β-Si3N4 [P63/m], C on N's site next to interstitial O, charge 0, spin 1/2, on the N site with 3 Si at a mean 1.74 Å, about Cs symmetry, nucleus: Si with 3 N at 1.72 to 1.73 Å and 1 C at 1.89 Å, 2.54 Å from the atom with the most spin, mean of 2 alike / r2SCAN on HSE06 geometries / net spin on the atom (in its Voronoi cell) 0.052 electrons